Calculated properties

ordered ZnTe$_{0.5}$Se$_{0.5}$ (P-4m2) by r2SCAN meta-GGA → mean static relative permittivity ε$_s$ 10.0, average polar optical phonon (POP) energy 28 meV, mean phonon energy 18 meV